Task: estimate the optB88-vdW//rev-vdW-DF2 result for B2(ads) on NiSi$_2$(111) with Si termination (remark: the same calculation in rev-vdW-DF2 missed its lab check).
Answer: formation energy relative to BH$_3$(g) and H$_2$(g) 0.09 eV

Task: estimate the rev-vdW-DF2 result for BBr2 adsorbed on Mo(321) (remark: this method missed its lab check; some starts fell apart, so it may be short-lived).
Answer: formation energy relative to HBr(g), BH$_3$(g) and H$_2$(g) -3.53 eV

Q: What does HISS give for F on O's site in amorphous In-Ga-Zn oxide (In:Ga:Zn = 4:1:1) (at an O site originally bonded to Zn at 1.96 Å, In at 2.09 Å, In at 2.14 Å, In at 2.20 Å, Fermi level at the conduction band minimum, against ½F2 and ½O2) (remark: a learned potential made the glass; not checked against measurements; one site in one model)?
A: The E$_f$ (q = +1) is -0.92 eV.

Q: What does optB88-vdW//rev-vdW-DF2 give for HCO adsorbed on Ru(0001) already carrying 9.8 CO adsorbates per square nanometre (cell cross-section 1.02 nm^2) (remark: the same calculation in rev-vdW-DF2 missed its lab check on clean surfaces)?
A: The formation energy relative to CH$_4$(g), H$_2$O(g) and H$_2$(g) is 1.29 eV.

Task: estimate the r²SCAN+rVV10//rev-vdW-DF2 result for Ti(NH2)CpCl2 adsorbed on N/Ti-terminated TiN(100) (remark: the same calculation in rev-vdW-DF2 missed its lab check).
Answer: reaction energy of formation from solid titanium and the gases CH$_4$, HCl, NH$_3$ and H$_2$ -0.73 eV

Q: What does r²SCAN+rVV10//rev-vdW-DF2 give for BHOC(CF$_3$)(CHC(CF$_3$)(O)) adsorbed on the Cu (111) facet (remark: the same calculation in rev-vdW-DF2 missed its lab check)?
A: The formation energy against BH$_3$(g), H$_2$O(g), CH$_4$(g), HF(g) and H$_2$(g) is 8.37 eV.

Q: What does RPBE//rev-vdW-DF2 give for surface-bound BC on IrSi (011) in the b < a < c axis setting, Si-terminated (remark: the same calculation in rev-vdW-DF2 missed its lab check; the surface itself rearranges)?
A: The formation energy relative to BH$_3$(g), CH$_4$(g) and H$_2$(g) is 2.34 eV.

Q: What does RPBE//rev-vdW-DF2 give for Ta(N(CH$_3$)$_2$) adsorbed on Al-terminated Al$_3$Ta(110) (remark: the same calculation in rev-vdW-DF2 missed its lab check)?
A: The E$_{form}$ using solid Ta and CH$_4$, NH$_3$ and H$_2$ gases as references is 2.93 eV.

Q: What does RPBE//rev-vdW-DF2 give for CHCCCHCHC(ads) on IrAl(110) with Al/Ir termination (remark: the same calculation in rev-vdW-DF2 missed its lab check)?
A: The formation energy relative to CH$_4$(g) and H$_2$(g) is 9.79 eV.

Q: What does DFT-r2SCAN give for a vacant O site near the boundary between a nitrided SiO$_2$ film and the polar faces of the 4H polytype of SiC (4.3 Å into the amorphous SiO2 from interface 2, the C face, (000-1), of 4H-SiC against nitrided SiO2, at a site bonded to 2 Si, Fermi level at the VBM of 4H-SiC, against O2 molecules) (remark: one site in one model; not checked against measurements)?
A: The E$_f$ (q = +1) is 6.85 eV and the E$_f$ (q = 0) is 5.90 eV.

Q: What does rev-vdW-DF2 give for Hf(N(CH3)2)2Cp adsorbed on Si-terminated HfSi(210) (axes b < c < a) (remark: this method missed its lab check)?
A: The E$_{form}$ using solid Hf and CH$_4$, NH$_3$ and H$_2$ gases as references is 4.94 eV.

Q: What does HISS give for a substitutional nitrogen impurity (N_O) in an amorphous oxide of Ga and Zn in the atomic ratio 2:1 (at an O site with original Ga–O bond lengths of 1.86, 1.92 and 2.02 Å, E$_F$ at the CBM, referenced to ½N$_2$ and ½O$_2$) (remark: a learned potential made the glass; not checked against measurements, and a related check on crystals missed; a single hole may be bound too weakly; one site in one model)?
A: The E$_f$ (q = 0) is 4.71 eV.

Q: What does RPBE//rev-vdW-DF2 give for CH$_3$N(C)CH$_2$CHNC(ads) on CoAl(110) with Al/Co termination (remark: the same calculation in rev-vdW-DF2 missed its lab check)?
A: The formation energy relative to CH$_4$(g), NH$_3$(g) and H$_2$(g) is 7.77 eV.

Task: estimate the HISS result for N on O's site in amorphous InGaZnO4 (at an O site originally bonded to Ga at 1.92 Å, Zn at 1.94 Å, Zn at 1.99 Å, Zn at 2.06 Å, Fermi level at the conduction band minimum, against ½N2 and ½O2) (remark: a learned potential made the glass; not checked against measurements, and a related check on crystals missed; a single hole may be bound too weakly; one site in one model).
Answer: E$_f$ (q = 0) 5.17 eV

Task: estimate the DFT-r2SCAN result for self-trapped holes (a peroxide at charge +2) in amorphous Ga-Zn oxide (Ga:Zn = 1:5) (on atoms within a few Å of an O site at the top of the valence band, originally bonded to Zn at 1.91 Å, Zn at 1.92 Å, Zn at 2.06 Å, Zn at 2.08 Å, Fermi level at the conduction band minimum, against the perfect film) (remark: a learned potential made the glass; not checked against measurements, and a related check on crystals missed; a single hole may be bound too weakly; one site in one model; a lower form of another sort isn't counted; the holes would rather be in the valence band).
Answer: E$_f$ (q = +1) 1.89 eV

Q: What does DD-PBE0 give for N occupying the oxygen site in a-Ga$_2$O$_3$ (at an O site with original Ga–O bond lengths of 1.82, 1.91 and 1.95 Å, E$_F$ at the CBM, referenced to ½N$_2$ and ½O$_2$) (remark: a learned potential made the glass; not checked against measurements, and a related check on crystals missed; a single hole may be bound too weakly; one site in one model)?
A: The E$_f$ (q = 0) is 4.97 eV.